Simulation summary

| Crystal | Space group | Functional | Total magnetic moment per atom [Bohr magnetons per atom] |
|---|---|---|---|
| barium hafnium nitride (BaHfN2) | P4/nmm | hybrid DFT (HSE06) | 0.00 |